Simulation summary

According to DFT (r2SCAN), monoclinic Mg<sub>2</sub>AgGaSeS<sub>3</sub> (space group #8) has a V/N of 22.9 Å³/atom.